compound; symmetry; theory; average Bader charge of Zr [e]; average Bader charge of Nb [e]; average Bader charge of Ge [e]; average Bader charge of C [e]
Zr4Nb2Ge3C3; C2/c; r²SCAN; 1.67; 1.33; -1.07; -2.05